Computed values

ordered Mg0.25Cd0.75O (Pmm2) (at a pressure of 10 GPa) was studied in DFT-PBEsol, where its calculated energy band gap equals 0.0 eV.

AgAs2NiSr (I-4m2) ((001)-plane biaxial strain: +2%) was studied in SCAN, where its density of states within about 0.2 eV of the Fermi energy equals 0.346 states/eV per atom.

Within PBE+D3(BJ), orthorhombic CuO2Sr (-1.5% biaxial (001) strain at constant perpendicular cell length) is found to have a density of states within about 0.2 eV of the Fermi energy of 0.174 states/eV per atom.

Within HSE06@PBE, orthorhombic ZnSnN2 (Pna21) is found to have a calculated energy band gap of 1.3 eV.

C2N3Nb6Si (Amm2) (+0.8% axial strain in the [001] direction) was studied in DFT-PBE, where its density of states within about 0.4 eV of the Fermi energy equals 0.519 states/eV per atom, its strain energy equals 0.502 meV/atom and its uniaxial stress (+ tensile, − compressive) equals 1.914 GPa.

Within DFT-HSE06, a nanosheet of GeHgI4 is found to have a calculated smallest direct gap of 2.339 eV.

AgSe3Tl5 (P-62m) was studied in PET-OMat-S (machine-learned potential), where its volume equals 33 A^3/atom.

Within DFT-r2SCAN, BGaSb2 (R3m) is found to have a formation energy per atom of 0.2 eV/atom.

B2MnTa (Amm2) ((010)-plane biaxial strain: -0.75%) was studied in vdW-DF-C09, where its net magnetic moment μ equals 0.4 μB per atom.

ordered Al0.75In0.25 (I4/mmm) ((001)-plane biaxial strain: -1%) was studied in RPBE, where its density of states within about 0.2 eV of the Fermi energy equals 0.460 states/eV per atom and its average Fermi velocity equals 14.14 10⁵ m/s.

Within SevenNet-0 (machine-learned potential), CoRuSn2 (P2_1) is found to have a formation energy per atom of 0.0 eV/atom.

Within DFT-PBEsol, Al2BaIn2 (Imm2) ((001)-plane biaxial strain: +2.4%) is found to have a density of states within about 0.2 eV of the Fermi energy of 0.324 states/eV per atom, a strain energy of 6.833 meV/atom and a mean biaxial stress (tension positive) of 1.574 GPa.

Ni2PdSi3Zr3 (P3m1) was studied in SevenNet-0 (machine-learned potential), where its bulk modulus K equals 136 GPa.

Within DFT-PBE, tungsten triselenide (P4/nmm) is found to have a volume of 38 A^3/atom.

BaCaO6Ti2 (Amm2) was studied in DFT-PBEsol, where its volume equals 12 A^3/atom.

Within DFT-PBE, α-gallium orthophosphate (P3_121) (-1.5% axial strain in the [11-20] direction) is found to have a lattice parameter along the a axis of 5.004 Å, a unit cell dimension c of 11.29 Å, a ρ of 3.383 g/cm3, an average nearest-neighbor distance ⟨dNN⟩ of 1.595 Å, a shortest O nearest-neighbour distance of 1.546 Å and a maximum first-shell bond length around oxygen of 1.548 Å. Experimentally, unstrained GaPO4 (P3121) has a = 4.903, c = 11.051 Å (291 K, powder X-ray diffraction) and a density of 3570 kg/m³, or 3.57 g/cm³.